| Compound | Symmetry | Case | Functional | Remark | Result |
|---|---|---|---|---|---|
| V_Si near the SiO<sub>2</sub>/Si(111) interface | - | 7.8 Å into the Si from interface 2, at a site bonded to 4 Si | DFT (r2SCAN) | one site in one model; one charge is only metastable; the same calculation in HSE06 missed its lab check | E(+2/+1) − E<sub>V</sub>, with E<sub>V</sub> of Si -0.28 eV |
| decomposition of SiI<sub>2</sub>N(C(CH<sub>3</sub>)(NCH(CH<sub>3</sub>)<sub>2</sub>))(CH(CH<sub>3</sub>)<sub>2</sub>)* into SiIN(C(CH<sub>3</sub>)(NCH(CH<sub>3</sub>)<sub>2</sub>))(CH(CH<sub>3</sub>)<sub>2</sub>)* and I* on the Ni/Si termination of NiSi(010) (b < a < c axis convention) | - | - | rev-vdW-DF2 | not checked against measurements | surface reaction energy ΔE, each adsorbate in its own cell -0.74 eV |
| gas-phase ion-pair formation e⁻ + NbF4(NHMe) → NbF4⁻ + NHMe⁺ (rearranged) + e⁻ | - | - | CCSD(T)//ωB97X-D3(BJ) | not checked against measurements | 0 K thermochemical threshold energy 7.65 eV |
| amorphous indium-gallium oxide (1:1 In:Ga) | - | O atom (bonded to 1 In and 2 Ga; 3.70 Å from the defect) at an O vacancy holding two H (charge +2; as one H on metal and a hydroxyl; the missing O was bonded to 3 In and 1 Ga; nearest metals In at 2.0 Å, In at 2.2 Å, Ga at 2.4 Å, In at 2.8 Å and In at 3.8 Å) | DFT (r2SCAN) | not checked against measurements; a learned potential made the glass; without the cell's charged background, about 0.2 eV higher per unit of positive charge; with the core hole its sign may differ | O 1s binding energy shift in the initial-state approximation, relative to the O mean in the pristine film 0.12 eV; initial-state O 1s core-level shift (CLS) from the same atom's binding energy in the pristine structure 0.07 eV |
| α-quartz SiO<sub>2</sub>(0001), fully dehydroxylated, Si–O–Si bridged | - | etch step (*O)2SiF2 + HF(g) → (*O)SiF3 + *OH (HF breaking the Si-O back bond; once the site has reacted with 2 HF), cell area 1.44 nm² | HSE06-D3(BJ)//r2SCAN+rVV10 | one edge is a state of the slab's back | computed band gap of the thin slab before the reaction step, including surface states 7.52 eV; position of the slab's highest filled level prior to reaction, with the vacuum level set to zero -9.76 eV; lowest unoccupied level of the slab relative to the vacuum level before reaction -2.25 eV; computed thin-slab energy gap at the reaction saddle point, taking surface states into account 7.57 eV; computed bandgap of the thin slab with surface states in the adsorbed-product configuration 7.47 eV |
| CH3 adsorbed on Si-terminated tetragonal MoSi2(112) precovered with 3.6 (Cp) per nm² | - | supercell area of 1.65 nm² | rev-vdW-DF2 | this method missed its lab check on clean surfaces; the search may have missed a lower arrangement of the layer | adsorption energy, with more negative values meaning stronger binding -2.29 eV |
| F on N's site with added H near the interface of Al2O3 on GaN(0001) | - | distance from interface 1 0.4 Å, within GaN, (0001) Ga-face in contact with Al<sub>2</sub>O<sub>3</sub> | TASK | one site in one model; one charge is only metastable; includes a wider rearrangement of the stack; the same calculation in HSE06 missed its lab check | defect transition level (+1/0) above E<sub>V</sub> of GaN 3.20 eV |
| ZrSiO4 | I41/amd | interstitial H next to interstitial H, charge +1, spin 1/2, about C1 symmetry, nucleus: H with 1 O at 0.99 Å, part of the defect, 2.91 Å from the atom with the most spin | hybrid DFT (HSE06) | this charge is never the stable one | ¹H HFC A<sub>xx</sub> (principal value of smallest magnitude) 0.54 MHz; ¹H principal hyperfine coupling constant (intermediate in magnitude) 0.66 MHz; ¹H HFC A<sub>zz</sub> (principal value of largest magnitude) 8.22 MHz |